Relaxed structures from a DFT study of O on C's site at the Frank partial of interstitial type in C (Fd-3m)

They can include metastable forms and reference structures, such as a clean host or a free molecule. Learned potentials proposed many of the starting structures, and made any amorphous part.

The defect in the dipole's cell (C623O), relaxed in r2SCAN:
624
Lattice="13.1884 -13.3421 0.0001 13.2961 13.3421 0.0001 0 0 10.0687" pbc="T T T"
C 16.674 -8.155 0.004
C 16.702 -6.629 0.029
C 12.281 -6.465 0.006
C 9.33 -6.065 0.001
C 13.755 -5.967 0.02
C 9.313 -4.501 0.025
C 13.763 -4.431 0.045
C 10.79 -3.915 0.042
C 18.383 2.289 0.018
C 15.322 3.931 0.035
C 12.339 4.425 0.044
C 16.797 4.539 0.015
C 12.348 5.966 0.02
C 13.824 6.471 0.004
C 9.406 6.627 0.031
C 9.432 8.155 0.008
C 18.184 -6.257 0.052
C 18.209 -4.694 0.069
C 19.684 -4.327 0.077
C 15.252 -3.97 0.061
C 19.74 -2.75 0.099
C 15.263 -2.42 0.085
C 10.781 -2.346 0.074
C 16.742 -1.969 0.104
C 7.78 -1.94 0.081
C 12.287 -1.819 0.08
C 16.686 -0.405 0.099
C 12.3 -0.251 0.104
O 18.021 -0.049 0.141
C 13.803 0.254 0.097
C 13.824 1.823 0.074
C 9.32 1.923 0.123
C 10.823 2.39 0.092
C 15.337 2.355 0.061
C 6.369 2.742 0.091
C 10.844 3.955 0.063
C 6.423 4.322 0.071
C 7.899 4.689 0.069
C 7.924 6.251 0.053
C 9.328 0.307 0.187
C 7.851 -0.163 0.292
C 5.329 -0.899 1.007
C 3.874 -0.72 1.074
C 22.235 -0.709 1.11
C 3.864 0.715 1.096
C 22.204 0.729 1.091
C 20.729 0.901 1.052
C 2.529 1.26 1.146
C 12.991 -12.576 1.163
C 15.846 -10.584 1.207
C 11.582 -10.529 1.195
C 13.004 -10.008 1.208
C 8.635 -8.691 1.221
C 13.012 -8.494 1.234
C 10.09 -8.066 1.233
C 14.474 -8.014 1.248
C 7.138 -6.293 1.241
C 7.117 -4.741 1.244
C 4.119 -3.131 1.19
C 21.952 -3.115 1.236
C 23.445 -2.753 1.212
C 5.548 -2.385 1.181
C 23.571 -1.252 1.15
C 24.904 1.277 1.159
C 20.545 2.41 1.192
C 4.155 3.115 1.225
C 21.981 3.148 1.197
C 19.003 4.788 1.244
C 18.977 6.334 1.241
C 11.632 8.018 1.25
C 16.015 8.084 1.229
C 13.092 8.502 1.234
C 17.472 8.715 1.217
C 13.097 10.016 1.207
C 14.518 10.54 1.191
C 14.487 12.075 1.154
C 13.105 12.585 1.162
C 17.394 -8.727 1.26
C 18.912 -6.855 1.312
C 10.072 -6.534 1.256
C 14.491 -6.493 1.274
C 15.977 -6.061 1.292
C 11.541 -5.965 1.27
C 20.413 -4.943 1.314
C 15.999 -4.511 1.316
C 11.536 -4.418 1.296
C 17.493 -4.092 1.336
C 8.566 -4.031 1.288
C 13.027 -3.9 1.309
C 8.534 -2.415 1.329
C 13.034 -2.344 1.334
C 14.54 -1.854 1.346
C 10.034 -1.83 1.343
C 11.567 1.848 1.35
C 16.106 1.834 1.307
C 13.078 2.346 1.33
C 17.608 2.456 1.296
C 13.083 3.902 1.306
C 8.621 4.092 1.336
C 17.545 4.082 1.285
C 14.576 4.427 1.289
C 10.11 4.51 1.317
C 5.697 4.934 1.309
C 14.567 5.975 1.266
C 10.132 6.06 1.293
C 11.616 6.495 1.274
C 16.035 6.556 1.252
C 7.198 6.848 1.313
C 8.714 8.725 1.266
C 17.529 -2.495 1.374
C 14.555 -0.277 1.36
C 10.062 -0.234 1.407
C 16.066 0.221 1.367
C 11.559 0.275 1.374
C 7.086 2.095 1.42
C 8.584 2.5 1.373
C 19.055 -2.104 1.459
C 7.12 0.436 1.664
C 19.181 -0.617 1.947
C 5.73 -0.065 2.157
C 20.441 0.03 2.259
C 4.634 1.049 2.344
C 13.667 -12.064 2.424
C 3.354 -2.725 2.435
C 3.247 -1.24 2.364
C 21.521 -1.051 2.382
C 1.857 -0.751 2.4
C 24.25 -0.749 2.415
C 1.85 0.757 2.408
C 24.239 0.761 2.406
C 22.848 1.25 2.379
C 22.747 2.739 2.442
C 12.432 12.073 2.425
C 13.709 -10.527 2.46
C 10.862 -10.034 2.459
C 15.153 -10.047 2.471
C 10.836 -8.529 2.486
C 15.191 -8.548 2.502
C 16.674 -8.155 2.521
C 12.285 -7.988 2.499
C 7.87 -6.734 2.5
C 16.703 -6.628 2.546
C 12.283 -6.462 2.523
C 9.329 -6.069 2.518
C 13.76 -5.962 2.538
C 9.312 -4.503 2.542
C 6.38 -4.312 2.49
C 6.321 -2.756 2.477
C 21.258 -2.524 2.498
C 4.862 2.519 2.477
C 19.787 2.779 2.479
C 15.326 3.926 2.549
C 19.733 4.343 2.492
C 16.799 4.532 2.537
C 21.189 5.07 2.487
C 12.348 5.966 2.537
C 16.779 6.095 2.515
C 13.825 6.471 2.521
C 9.407 6.626 2.549
C 18.241 6.764 2.498
C 13.82 7.997 2.497
C 9.434 8.153 2.526
C 18.216 8.298 2.484
C 15.269 8.543 2.482
C 10.915 8.551 2.505
C 15.239 10.046 2.455
C 10.952 10.052 2.476
C 12.393 10.534 2.461
C 18.186 -6.256 2.569
C 18.214 -4.695 2.588
C 13.771 -4.422 2.563
C 19.695 -4.341 2.6
C 15.268 -3.954 2.579
C 10.791 -3.916 2.56
C 19.756 -2.782 2.632
C 15.29 -2.39 2.605
C 10.782 -2.346 2.591
C 7.78 -1.94 2.598
C 16.797 -1.924 2.632
C 12.29 -1.818 2.597
C 12.306 -0.251 2.62
C 13.816 0.254 2.614
C 13.831 1.822 2.587
C 9.32 1.923 2.64
C 18.354 1.972 2.565
C 15.348 2.348 2.572
C 10.824 2.39 2.608
C 6.369 2.742 2.608
C 10.844 3.955 2.58
C 6.423 4.322 2.589
C 12.34 4.425 2.561
C 7.899 4.689 2.586
C 7.925 6.251 2.571
C 16.81 -0.315 2.667
C 9.328 0.307 2.704
C 7.851 -0.163 2.809
C 18.289 0.144 2.79
C 5.329 -0.899 3.525
C 3.874 -0.72 3.591
C 22.265 -0.711 3.644
C 3.864 0.715 3.613
C 22.244 0.729 3.623
C 20.795 0.898 3.561
C 12.992 -12.576 3.681
C 15.846 -10.584 3.724
C 11.583 -10.529 3.713
C 13.005 -10.008 3.725
C 8.635 -8.696 3.738
C 10.091 -8.067 3.75
C 4.119 -3.131 3.707
C 23.452 -2.756 3.735
C 5.548 -2.385 3.699
C 23.588 -1.256 3.683
C 2.529 1.26 3.664
C 24.907 1.277 3.679
C 20.561 2.396 3.703
C 4.155 3.115 3.742
C 21.985 3.145 3.713
C 16.014 8.084 3.746
C 17.471 8.715 3.734
C 13.097 10.016 3.725
C 14.518 10.54 3.709
C 14.488 12.075 3.672
C 13.106 12.585 3.682
C 17.394 -8.727 3.777
C 13.013 -8.494 3.752
C 14.474 -8.013 3.765
C 18.913 -6.855 3.829
C 10.072 -6.535 3.772
C 14.492 -6.492 3.791
C 7.136 -6.299 3.757
C 15.977 -6.06 3.808
C 11.542 -5.964 3.787
C 20.416 -4.946 3.835
C 7.116 -4.744 3.76
C 16.001 -4.51 3.833
C 11.537 -4.417 3.812
C 8.566 -4.033 3.804
C 13.03 -3.896 3.825
C 21.958 -3.117 3.756
C 8.534 -2.416 3.845
C 13.038 -2.341 3.85
C 16.089 1.838 3.842
C 13.08 2.345 3.846
C 17.585 2.429 3.825
C 13.083 3.901 3.822
C 17.547 4.054 3.795
C 14.576 4.424 3.805
C 10.11 4.509 3.834
C 18.995 4.769 3.759
C 5.697 4.934 3.826
C 14.567 5.974 3.782
C 10.132 6.059 3.81
C 18.975 6.325 3.756
C 11.616 6.495 3.792
C 16.035 6.555 3.768
C 7.199 6.846 3.833
C 11.632 8.017 3.767
C 13.092 8.502 3.751
C 8.717 8.724 3.786
C 17.491 -4.096 3.853
C 17.529 -2.502 3.891
C 10.035 -1.831 3.86
C 14.549 -1.844 3.863
C 14.562 -0.271 3.879
C 10.062 -0.234 3.923
C 16.066 0.238 3.899
C 11.561 0.275 3.889
C 11.568 1.847 3.866
C 7.086 2.095 3.937
C 8.584 2.5 3.89
C 8.621 4.092 3.853
C 19.027 -2.111 3.959
C 18.994 -0.427 4.223
C 7.12 0.437 4.181
C 5.73 -0.065 4.674
C 20.38 0.07 4.707
C 13.667 -12.064 4.943
C 3.247 -1.239 4.881
C 21.475 -1.046 4.883
C 1.857 -0.751 4.918
C 24.256 -0.749 4.94
C 1.85 0.757 4.926
C 24.246 0.761 4.931
C 4.634 1.049 4.861
C 22.858 1.252 4.903
C 12.436 12.072 4.949
C 13.709 -10.527 4.978
C 10.864 -10.033 4.977
C 15.153 -10.047 4.989
C 10.836 -8.528 5.003
C 15.191 -8.548 5.019
C 16.674 -8.155 5.038
C 12.285 -7.987 5.016
C 7.869 -6.736 5.015
C 12.283 -6.462 5.04
C 9.329 -6.07 5.035
C 6.38 -4.313 5.006
C 6.321 -2.757 4.993
C 3.354 -2.725 4.952
C 21.245 -2.519 5.009
C 4.862 2.519 4.994
C 22.75 2.74 4.961
C 19.787 2.773 4.995
C 19.73 4.336 5.005
C 16.799 4.523 5.05
C 21.188 5.068 5.002
C 16.779 6.09 5.028
C 13.824 6.47 5.037
C 18.241 6.76 5.012
C 13.82 7.997 5.014
C 9.434 8.153 5.045
C 18.216 8.296 4.999
C 15.268 8.544 4.999
C 10.915 8.55 5.024
C 15.239 10.047 4.972
C 10.953 10.05 4.996
C 12.394 10.534 4.981
C 16.702 -6.628 5.063
C 18.185 -6.257 5.086
C 13.76 -5.961 5.054
C 18.21 -4.694 5.104
C 9.312 -4.504 5.059
C 13.771 -4.421 5.079
C 19.687 -4.33 5.113
C 15.266 -3.954 5.095
C 10.791 -3.916 5.076
C 19.739 -2.75 5.14
C 15.288 -2.388 5.122
C 10.782 -2.346 5.107
C 7.78 -1.94 5.114
C 12.29 -1.818 5.113
C 12.304 -0.251 5.136
C 13.812 0.256 5.131
C 13.825 1.824 5.108
C 18.332 1.964 5.106
C 10.824 2.39 5.125
C 15.334 2.354 5.096
C 6.37 2.742 5.125
C 15.322 3.926 5.068
C 10.844 3.954 5.096
C 6.423 4.321 5.106
C 12.34 4.425 5.078
C 7.899 4.688 5.104
C 12.348 5.966 5.054
C 7.925 6.25 5.089
C 9.406 6.626 5.067
C 16.79 -1.923 5.152
C 16.783 -0.302 5.209
C 9.327 0.307 5.22
C 9.32 1.923 5.157
C 7.851 -0.163 5.325
C 18.253 0.171 5.342
C 5.329 -0.899 6.041
C 3.874 -0.72 6.108
C 3.864 0.715 6.13
C 22.222 0.73 6.131
C 20.768 0.91 6.067
C 12.991 -12.576 6.202
C 15.846 -10.584 6.241
C 11.583 -10.529 6.231
C 13.005 -10.008 6.243
C 4.119 -3.13 6.223
C 5.548 -2.385 6.215
C 23.569 -1.253 6.195
C 22.234 -0.707 6.152
C 2.529 1.26 6.181
C 24.905 1.277 6.2
C 20.557 2.404 6.222
C 21.984 3.148 6.23
C 17.471 8.716 6.249
C 13.097 10.016 6.243
C 14.518 10.54 6.227
C 14.487 12.075 6.192
C 13.106 12.585 6.202
C 8.635 -8.694 6.254
C 17.394 -8.728 6.294
C 13.012 -8.494 6.269
C 10.091 -8.067 6.266
C 14.473 -8.014 6.282
C 18.912 -6.855 6.346
C 10.072 -6.535 6.289
C 14.491 -6.493 6.308
C 7.136 -6.298 6.273
C 15.976 -6.061 6.325
C 11.542 -5.964 6.303
C 20.41 -4.94 6.349
C 7.116 -4.743 6.276
C 15.998 -4.512 6.349
C 11.536 -4.417 6.329
C 8.566 -4.032 6.321
C 13.028 -3.898 6.342
C 21.948 -3.113 6.271
C 23.444 -2.753 6.25
C 4.155 3.114 6.259
C 13.081 3.902 6.339
C 17.543 4.061 6.311
C 14.573 4.427 6.323
C 18.994 4.771 6.273
C 5.697 4.934 6.343
C 14.565 5.976 6.299
C 10.132 6.06 6.328
C 18.974 6.326 6.27
C 11.616 6.495 6.309
C 16.034 6.558 6.281
C 7.197 6.848 6.348
C 11.632 8.017 6.285
C 16.014 8.085 6.261
C 13.092 8.501 6.269
C 8.712 8.727 6.302
C 17.486 -4.098 6.368
C 17.52 -2.505 6.404
C 8.534 -2.416 6.362
C 13.034 -2.342 6.366
C 10.034 -1.831 6.376
C 14.541 -1.846 6.379
C 14.546 -0.271 6.398
C 10.06 -0.234 6.439
C 16.041 0.238 6.424
C 11.557 0.275 6.405
C 11.566 1.848 6.383
C 16.077 1.843 6.367
C 13.076 2.347 6.364
C 17.575 2.441 6.351
C 8.584 2.5 6.407
C 8.621 4.092 6.37
C 10.11 4.509 6.351
C 19.016 -2.1 6.463
C 7.086 2.095 6.455
C 18.974 -0.431 6.711
C 7.12 0.437 6.698
C 5.731 -0.065 7.191
C 20.355 0.073 7.218
C 3.248 -1.24 7.399
C 21.456 -1.041 7.399
C 1.858 -0.751 7.436
C 1.851 0.757 7.443
C 24.231 0.761 7.449
C 4.634 1.049 7.378
C 22.836 1.25 7.421
C 13.667 -12.064 7.461
C 13.709 -10.527 7.496
C 10.861 -10.034 7.494
C 15.153 -10.047 7.506
C 10.835 -8.529 7.52
C 15.19 -8.549 7.536
C 12.284 -7.988 7.532
C 7.869 -6.733 7.531
C 6.38 -4.312 7.522
C 6.321 -2.756 7.51
C 3.354 -2.725 7.469
C 21.236 -2.517 7.525
C 24.24 -0.748 7.455
C 4.863 2.519 7.511
C 22.745 2.74 7.479
C 19.786 2.786 7.51
C 19.732 4.347 7.52
C 21.189 5.072 7.518
C 16.775 6.1 7.541
C 18.24 6.766 7.527
C 13.82 7.997 7.531
C 18.216 8.299 7.515
C 15.268 8.543 7.516
C 10.913 8.552 7.54
C 15.239 10.046 7.489
C 10.948 10.053 7.512
C 12.391 10.535 7.498
C 12.426 12.073 7.465
C 16.674 -8.156 7.555
C 16.701 -6.63 7.58
C 12.282 -6.463 7.557
C 18.184 -6.258 7.602
C 9.329 -6.068 7.551
C 13.758 -5.963 7.571
C 18.207 -4.697 7.619
C 9.312 -4.503 7.575
C 13.767 -4.424 7.596
C 19.682 -4.329 7.627
C 15.261 -3.959 7.611
C 10.789 -3.916 7.593
C 15.279 -2.395 7.637
C 10.78 -2.346 7.624
C 7.78 -1.94 7.632
C 12.285 -1.819 7.629
C 13.795 0.254 7.646
C 13.82 1.824 7.627
C 18.329 1.988 7.621
C 10.822 2.39 7.643
C 15.333 2.357 7.618
C 6.369 2.742 7.642
C 15.319 3.933 7.586
C 10.843 3.955 7.614
C 6.423 4.322 7.623
C 12.339 4.425 7.595
C 16.793 4.546 7.559
C 7.899 4.689 7.62
C 12.348 5.966 7.571
C 7.923 6.252 7.605
C 13.824 6.471 7.555
C 9.405 6.627 7.583
C 9.432 8.155 7.561
C 19.729 -2.749 7.65
C 16.778 -1.933 7.663
C 12.297 -0.251 7.652
C 16.759 -0.31 7.715
C 9.327 0.307 7.738
C 9.32 1.923 7.674
C 7.851 -0.163 7.843
C 18.228 0.162 7.843
C 5.329 -0.899 8.559
C 3.875 -0.72 8.625
C 3.865 0.715 8.647
C 20.731 0.912 8.603
C 12.989 -12.576 8.717
C 11.581 -10.529 8.748
C 4.119 -3.131 8.741
C 5.548 -2.385 8.733
C 23.555 -1.249 8.712
C 22.21 -0.705 8.673
C 22.195 0.73 8.654
C 2.53 1.26 8.698
C 24.901 1.277 8.714
C 20.552 2.421 8.74
C 21.982 3.151 8.746
C 14.517 10.54 8.743
C 14.487 12.075 8.707
C 13.104 12.585 8.716
C 15.847 -10.584 8.758
C 13.004 -10.009 8.76
C 8.636 -8.689 8.771
C 17.393 -8.727 8.812
C 13.011 -8.495 8.786
C 10.09 -8.066 8.783
C 14.472 -8.015 8.799
C 10.072 -6.534 8.806
C 14.489 -6.495 8.825
C 7.138 -6.292 8.79
C 15.973 -6.064 8.842
C 11.541 -5.965 8.821
C 7.117 -4.741 8.793
C 11.535 -4.419 8.846
C 8.566 -4.031 8.838
C 21.947 -3.112 8.786
C 23.44 -2.751 8.766
C 4.155 3.115 8.776
C 17.534 4.097 8.81
C 14.573 4.429 8.841
C 19 4.791 8.787
C 14.566 5.977 8.817
C 10.131 6.06 8.845
C 18.976 6.336 8.786
C 11.616 6.495 8.826
C 16.034 6.558 8.8
C 11.631 8.018 8.802
C 16.014 8.085 8.78
C 13.092 8.502 8.785
C 8.711 8.728 8.818
C 17.472 8.715 8.767
C 13.096 10.016 8.759
C 18.911 -6.855 8.863
C 20.409 -4.939 8.865
C 15.993 -4.519 8.866
C 17.482 -4.105 8.883
C 13.024 -3.901 8.859
C 17.507 -2.525 8.915
C 8.534 -2.415 8.879
C 13.029 -2.346 8.883
C 14.53 -1.856 8.894
C 10.034 -1.831 8.894
C 14.526 -0.276 8.905
C 16.004 0.218 8.922
C 11.557 0.275 8.924
C 11.565 1.848 8.902
C 16.082 1.846 8.889
C 13.075 2.347 8.883
C 8.584 2.5 8.924
C 17.587 2.5 8.852
C 13.081 3.903 8.858
C 8.62 4.092 8.887
C 10.11 4.51 8.869
C 5.697 4.934 8.86
C 7.196 6.85 8.865
C 19.007 -2.115 8.972
C 10.061 -0.233 8.958
C 7.086 2.095 8.972
C 18.894 -0.449 9.209
C 7.12 0.436 9.215
C 5.731 -0.065 9.708
C 20.288 0.08 9.769
C 3.248 -1.24 9.915
C 21.435 -1.044 9.922
C 4.634 1.049 9.895
C 22.835 1.251 9.932
C 13.667 -12.064 9.976
C 13.708 -10.527 10.012
C 10.859 -10.034 10.011
C 15.153 -10.047 10.023
C 10.834 -8.529 10.037
C 6.38 -4.312 10.04
C 6.321 -2.756 10.028
C 3.354 -2.726 9.986
C 21.238 -2.521 10.041
C 1.857 -0.751 9.951
C 24.245 -0.748 9.966
C 1.85 0.757 9.959
C 24.231 0.761 9.961
C 4.863 2.519 10.029
C 22.742 2.74 9.995
C 19.796 2.854 10.025
C 19.759 4.388 10.039
C 21.194 5.089 10.036
C 18.242 6.765 10.048
C 13.82 7.997 10.048
C 18.216 8.298 10.034
C 15.269 8.543 10.034
C 15.239 10.046 10.006
C 10.949 10.052 10.027
C 12.391 10.534 10.013
C 12.429 12.073 9.977
C 15.191 -8.548 10.053
C 12.283 -7.989 10.05
C 7.875 -6.724 10.05
C 16.778 6.097 10.064
C 10.914 8.552 10.056
